Q: What does DFT-r2SCAN give for Ca2TiO4 [Pnma]?
A: The mean Bader charge (Ca) is 1.60 e, the mean Bader charge (Ti) is 2.18 e and the mean Bader charge (O) is -1.34 e.

Task: estimate the r²SCAN+rVV10 result for Na3SrEu2Sb2As [Amm2].
Answer: mean Bader charge (Na) 0.77 e, mean Bader charge (Sr) 1.37 e, mean Bader charge (Eu) 1.26 e, mean Bader charge (Sb) -2.04 e and mean Bader charge (As) -2.12 e

Q: What does DFT-r2SCAN give for ScHfSb2 [R-3m]?
A: The mean Bader charge (Sc) is 1.55 e, the mean Bader charge (Hf) is 1.57 e and the mean Bader charge (Sb) is -1.56 e.

Task: estimate the r²SCAN+U result for RaCeBr4 [C2/c].
Answer: mean Bader charge (Ra) 1.62 e, mean Bader charge (Ce) 1.48 e and mean Bader charge (Br) -0.78 e

Q: What does DFT-r2SCAN give for LiInF4 [Pbcn]?
A: The mean Bader charge (Li) is 0.92 e, the mean Bader charge (In) is 2.22 e and the mean Bader charge (F) is -0.78 e.

Task: estimate the DFT-r2SCAN result for NbRh6Zn5 [Cmmm].
Answer: mean Bader charge (Nb) 1.51 e, mean Bader charge (Rh) -0.60 e and mean Bader charge (Zn) 0.42 e

Task: estimate the DFT-r2SCAN result for Ca3Ge [P2_1/m].
Answer: mean Bader charge (Ca) 0.90 e and mean Bader charge (Ge) -2.70 e

Q: What does r²SCAN+rVV10 give for CdZn2Te3 [Cc]?
A: The mean Bader charge (Cd) is 0.59 e, the mean Bader charge (Zn) is 0.60 e and the mean Bader charge (Te) is -0.60 e.

Task: estimate the DFT-r2SCAN result for Ti2Ni5Cu [I4/mmm].
Answer: mean Bader charge (Ti) 1.46 e, mean Bader charge (Ni) -0.51 e and mean Bader charge (Cu) -0.34 e

Task: estimate the r²SCAN+rVV10 result for ordered Ba0.5Sr0.5CuSb [P-3m1].
Answer: mean Bader charge (Ba) 1.29 e, mean Bader charge (Sr) 1.42 e, mean Bader charge (Cu) -0.24 e and mean Bader charge (Sb) -1.11 e

Task: estimate the DFT-r2SCAN result for Hf3Pd2Zn7 [R-3m].
Answer: mean Bader charge (Hf) 1.29 e, mean Bader charge (Pd) -0.90 e and mean Bader charge (Zn) -0.30 e

Task: estimate the DFT-r2SCAN result for Ba6PtS [R-3].
Answer: mean Bader charge (Ba) 0.63 e, mean Bader charge (Pt) -2.19 e and mean Bader charge (S) -1.57 e